First-principles data

When Rh(cyclo[CCHCHCHCH])(CO)2 adsorbed on Si-terminated MnP-type RhSi(011) (axes b < a < c) is calculated with rev-vdW-DF2, the shortest adsorbate-to-substrate Rh–Si bond distance is 2.41 Å, the shortest bond from adsorbate Rh to surface Rh is 2.77 Å, the shortest adsorbate-to-substrate C–Rh bond distance is 2.11 Å, the shortest adsorbate-to-substrate C–Si bond distance is 1.96 Å, the d_max(Rh-C) within the adsorbate is 2.18 Å and the longest intra-adsorbate C-C bond length is 1.54 Å.
When adsorbed RhCl on Rh(111) with preadsorbed Si at 15.9 atoms/nm² (1.01 nm² cell) is calculated with rev-vdW-DF2, the shortest adsorbate-to-substrate Rh–Si bond distance is 2.26 Å, the shortest bond from adsorbate Rh to surface Rh is 3.07 Å and the length of the Rh–Cl bond in the adsorbed state is 2.25 Å.